Crystal & Symmetry & Method & Density [g/cm³] & Energy above competing phases [meV/atom] & Cohesive energy [eV/atom] \\
\hline
Cs$_{2}$CuF$_{5}$ & I4/mmm, No. 139 & PBE & 3.91 & -49 & 3.51 \\